First-principles data

| crystal | system | functional | remark | stable charge across the gap of Si [e] |
|---|---|---|---|---|
| C on Si's site near the interface of SiO2 on Si(001) | 3.8 Å into the Si from interface 1 | HISS | one site in one model; shallow levels aren't counted | 0.00 |
| O vacancy with added 2 H near the interface of Si4O5N2 on Si(001) | d_int = 0.3 Å (in a-Si4O5N2, from interface #1) | HISS | one site in one model; shallow levels aren't counted | 0.00 |